According to r2SCAN with semicore states, an O atom (bonded to 1 Ga and 3 Zn at 1.89 to 2.12 Å) in amorphous In-Ga-Zn oxide (In:Ga:Zn = 1:4:1) (defect-free, quenched sample 1) (remark: such values missed their lab check; a learned potential made the glass) has a ¹⁷O quadrupole coupling constant (C_Q) of -1.88 MHz.

At the LDA on r2SCAN+rVV10 geometries level, a free-standing (101) slab of tetragonal (P42/nmc) Hf0.5Zr0.5O2 with 5 cation layers (hkl relative to a 3.6 Å × 3.6 Å × 5.2 Å cell, alternating Hf and Zr cation planes, each surface covered with 3 H2O per 45 Å² cell) (remark: not checked against measurements; it may have no barrier to the lower form; only metastable) shows an energy measured from the monoclinic (P21/c) bulk and a reservoir of free H2O at 0 K of 28.8 meV per cation.

At the r2SCAN+rVV10 level, the band of the antisymmetric Mo-Cl stretch of Cl bonded to Mo (the lower in wavenumber of 2 such; one mode per cell) at the reacting site before the step O-MoCl4* + H2O + H2O → O-MoCl3(OH)* + HCl + H2O (earlier: MoCl5 binds at O-H and loses Cl as HCl) on Q³ α-cristobalite SiO2(101) surface (4.9 SiOH nm⁻²) (supercell cross-section 1.6 nm²) (remark: not checked against measurements; less sure, as it couples to atoms that were held) shows a per-cell infrared absorption intensity for light polarized normal to the surface of 6.4 km/mol.

At the RPBE on r2SCAN geometries level, Au in solid solution in titanium mononitride (TiN) (space group #225) (rich limits from the elemental reference phases or the onset of spontaneous vacancy formation, neglecting secondary compound phases) (remark: the same calculation in r2SCAN missed its lab check) shows an equilibrium activation energy for diffusion by the N vacancy mechanism, relative to its most stable site (Ti-rich limit) of 3.05 eV and an equilibrium activation energy for diffusion by the N vacancy mechanism, relative to its most stable site (N-rich limit) of 6.65 eV.

At the r2SCAN+rVV10//rev-vdW-DF2 level, cyclo[CH(SiI3)CHCHCHCH] adsorbate on the Si-terminated PtSi(011) facet (axes b < a < c) (remark: the same calculation in rev-vdW-DF2 missed its lab check on binding energies) shows a harmonic Gibbs free energy of adsorption at 10 Pa and 200 °C of -1.12 eV, a harmonic Gibbs free energy of adsorption at 10 Pa and 300 °C of -0.79 eV and a harmonic Gibbs free energy of adsorption at 10 Pa and 400 °C of -0.46 eV.

At the HSE06 on r2SCAN geometries level, LN (LiNbO3) (space group #161) (LiNbO3-type crystal, [10-11] tensile test, cell otherwise free to relax) (remark: the structure may change to another form before the highest stress; past the first instability in r2SCAN; on a coarse k-mesh that may miss the band edges) shows a bandgap at the r2SCAN peak stress of 5.16 eV.

At the r2SCAN meta-GGA level, Ag diffusing by the vacancy mechanism in hafnium mononitride (HfN) (space group #225) (replacing hafnium, with a hafnium-site vacancy as its partner) (remark: this method missed its lab check) shows an activation energy for diffusion with a frozen-in vacancy concentration of 3.66 eV.

At the rev-vdW-DF2//r2SCAN+rVV10 level, the reaction [C6H15O3Si]* + HfCl4 → Cl* + [C6H15O3Si]HfCl3* at a full inhibitor layer of trimethoxy(propyl)silane (bound by Si(nPr)(OMe)3 → SiC6H15O3* + ½ H2; 1.9 per nm²) on Ru (0001), bare (simulation cell cross-section 1.57 nm²) (remark: not checked against measurements; other bonds change too) shows a ΔE, separated reactants → adsorbed products of -0.81 eV.

According to HSE06-D3(BJ)//r2SCAN+rVV10, the reaction GeH3C4H9(g) → GeH2C4H9* + H* (dissociative adsorption) at two bonded surface atoms (bare Si and bare Si) on otherwise H-terminated Si(110) (periodic surface cell, 1.25 nm²) (remark: r2SCAN+rVV10 missed its lab check on barriers; other bonds change too; the product isn't quite the equation's) has a ΔE‡_rev of 1.11 eV.

According to PBEsol ΔSCF on r2SCAN+rVV10 geometries, a Si atom (bonded to N and 3 C) of intact adsorbed SiMe3(NMe2) on bare (001) surface of C54-TiSi2 (surface coverage 0.64 nm⁻²) (remark: not checked against measurements; the thin slab distorts; the surface is metastable, as it has a lower form; a bond of the surface opens; the hole is probably overscreened in this small cell) has a core-level Si 2p3/2 binding-energy shift (relative to Si bonded to N and 3 C in gaseous SiMe3(NMe2), after adding the adsorbate-free surface's work function) of -0.40 eV.

At the r2SCAN-D4//ωB97X-D3(BJ) level, the gas-phase reaction CoCp(CO) + SiH3OH → CoH(OSiH3)Cp(CO) (second reactant: a molecular model of a lone silanol, in its smallest model; surface modeled: silica) (remark: not checked against measurements) shows an enthalpy barrier at 298 K with respect to the free reactants on the triplet potential energy surface of 93.3 kJ/mol.

According to r2SCAN+rVV10, the reaction Si-O + H2O → Si-OH + H-O of one molecule with one Si-O bond in amorphous phase of Zn2SiO4 (at one 1.6 Å bond picked for a low transition state, with the attacked Si bonded to 4 O, and the leaving O to 1 Si and 1 Zn at an angle of 109° to the bond, in the product) (remark: a learned potential made the glass; other bonds change too) has a Si–O distance (attacked atom to leaving atom) of 2.91 angstrom, a distance from the molecule-derived O to the attacked Si site of 1.66 angstrom, a separation of the migrating hydrogen from the molecule-derived oxygen of 2.22 angstrom and a distance between the leaving-group oxygen and the transferring hydrogen of 0.98 angstrom.